{"formula": "amorphous In-Ga-Zn oxide (In:Ga:Zn = 10:1:1)", "case": "In atom (bonded to 5 O; 3.20 Å from the defect) at an O vacancy holding one H (charge +1; as H on metal; the missing O was bonded to 2 In and 1 Ga; nearest metals Ga at 2.0 Å, In at 2.4 Å, In at 2.7 Å, In at 3.1 Å and In at 3.3 Å)", "xc": "LAK on r2SCAN geometries", "remark": "such values missed their lab check, which had only other elements; a learned potential made the glass", "¹¹⁵In C_Q [MHz]": -283}
{"formula": "H/Si(001)-(2×1) (fully covered apart from the reacting sites)", "case": "band of the symmetric Ge-H stretch of GeH3 bonded to Ge (one mode per cell) at the reacting site after the step Ge2H6(g) → GeH3* + GeH3* (at neighbouring atoms of two dimers in one row (bare Si and bare Ge)), cell area 2.4 nm²", "xc": "r2SCAN+rVV10", "remark": "the product may have lower forms", "d_avg of the bonds involved in the stretching mode [angstrom]": 1.529, "interatomic force constant along the bond axis, from the Cartesian Hessian [eV/Å²]": 15.7}
{"formula": "amorphous HfO2 with 6.7 OH/nm²", "case": "reaction [C5HF6O2]* + HfCp(NMe2)3 → NMe2* + [C5HF6O2]Hf(C5H5)(NMe2)2* (HfCp(NMe2)3 = (cyclopentadienyl)tris(dimethylamido)hafnium) at a full inhibitor layer of hexafluoroacetylacetone (enol) (bound by Hhfac + OH* → C5HO2F6* + H2O; 2.5 per nm²), less one molecule per cell,, cell footprint 1.19 nm², gas pressure set to 10 Pa", "xc": "transition-state theory on HSE06-D3(BJ)//r2SCAN+rVV10", "remark": "not checked against measurements; from a constrained structure, not a true saddle; one patch of a glass that a learned potential made; the product can fall back, so it assumes a further step that takes 1 s; the reference layer relaxed to a lower form; with estimated vibrations", "log10 of the net rate per site in s⁻¹ at 150 °C, ignoring competing reactions": -23.0, "log10 of the net rate per site in s⁻¹ at 250 °C, ignoring competing reactions": -20.0, "log10 of the net rate per site in s⁻¹ at 350 °C, ignoring competing reactions": -19.2}
{"formula": "dissociation of adsorbed Rh(CO) into Rh* and CO* on Rh(211)", "xc": "harmonic transition-state theory on optB88-vdW//rev-vdW-DF2", "remark": "the same calculation in rev-vdW-DF2 missed its lab check on barriers", "log10 of the rate constant of the forward reaction in s⁻¹ at 200 °C": 10.9, "log10 of the rate constant of the forward reaction in s⁻¹ at 300 °C": 11.3, "log10 of the rate constant of the forward reaction in s⁻¹ at 400 °C": 11.5, "log10 of the reverse rate constant in s⁻¹ at 300 °C, per site at unit coverages": 10.5}
{"formula": "adsorption system of H2O on hydroxylated ZrO2(001) (monoclinic phase), 7.5 bridging OH nm^-2", "case": "intact molecule, surface coverage 0.93 nm^-2", "xc": "r2SCAN+rVV10", "shortest O_ads–Zr_surf bond distance [angstrom]": 2.38, "shortest O-H···O hydrogen bond length, from the adsorbate's H to the acceptor [angstrom]": 2.17, "largest change in oxygen-hydrogen bond length on adsorption [angstrom]": 0.016}
{"formula": "orthorhombic SrPtIn", "sg": "Pnma", "case": "r2SCAN-relaxed structure, b < a < c", "xc": "LAK", "resistivity–mean free path product for transport along a, constant-λ approximation [×10⁻¹⁶ Ω m²]": 23.4, "b-axis ρ₀λ figure of merit in the constant-mean-free-path approximation [×10⁻¹⁶ Ω m²]": 12.6, "(ρ₀λ)_c, constant mean free path [×10⁻¹⁶ Ω m²]": 28.7, "product of bulk resistivity and electron mean free path ρ0λ (constant λ, conductivity averaged over directions) [×10⁻¹⁶ Ω m²]": 19.1}
{"formula": "reaction SiBr* → Br* + Si* on Si-terminated hexagonal MoSi2(10-11)", "xc": "harmonic transition-state theory on RPBE//rev-vdW-DF2", "log10 of the rate constant of the forward reaction in s⁻¹ at 200 °C": 5.7, "log10 of the rate constant of the forward reaction in s⁻¹ at 300 °C": 6.9, "log10 of the rate constant of the forward reaction in s⁻¹ at 400 °C": 7.7}
{"formula": "Si substituting for Ti at the (131) twin boundary in C54 TiSi2", "case": "1.37 solute atoms per square nanometre, a-axis shortest, c-axis longest", "xc": "r2SCAN", "remark": "not checked against measurements", "segregation energy from the same sort of site in bulk TiSi2 (negative if bound) at the most stable site [eV]": -1.22}
{"formula": "the Ti-terminated rock-salt TiN(111) / C54 TiSi2(001) junction", "case": "listed from the bottom up, matched at 7:3 surface cells, strained by up to 2.3%, each crystal's close-packed rows turned from the last one's by 18°, with a the shortest axis and c the longest", "xc": "RPBE", "remark": "the same calculation in r2SCAN missed its lab check; an idealized interface", "work of adhesion (W_adh) between the lower TiN slab and the upper TiSi2 slab [J/m2]": 3.36}
{"formula": "SiO2(101) (α-cristobalite, 4.9 single silanols/nm²)", "case": "band of the antisymmetric C-H stretch of CH3 bonded to C (12 modes per cell) at the reacting site after the step O-H* + Mo(NtBu)2(NMe2)2 → O-Mo(NtBu)2(NMe2)* + HNMe2, cell area 1.6 nm²", "xc": "PBEsol", "remark": "such values missed their lab check in r2SCAN+rVV10; the product may have lower forms", "harmonic vibrational frequency (intensity-weighted average) [cm-1]": 3036}
{"formula": "tetragonal (P42/nmc) ZrO2 with Si on 6.25% of the cation sites and uncompensated vacancies on 1.56% of the O sites", "case": "stress-free, one quasi-random Zr30Si2O63 cell", "xc": "PBEsol", "remark": "not checked against measurements", "shortest axis of the pseudocubic unit cell [angstrom]": 5.049, "pseudocubic lattice parameter bpc, with apc ≤ bpc ≤ cpc [angstrom]": 5.059, "largest of the three pseudocubic cell lengths [angstrom]": 5.152}
{"formula": "fluorinated α-Al2O3(0001), with 10.2 F per nm²", "case": "ligand transfer F* + Hacac → acac* + HF, which hands acac to a top Al atom (originally bonded to 2 O and 2 F), 1.37 nm² cell", "xc": "RPBE//r2SCAN+rVV10", "remark": "r2SCAN+rVV10 missed its lab check on barriers; the starting site has a lower form", "ΔE‡ relative to the adsorbed state [eV]": 0.87, "saddle-point energy relative to the separated reactants [eV]": 0.37, "reverse activation barrier relative to the adsorbed products [eV]": 0.86}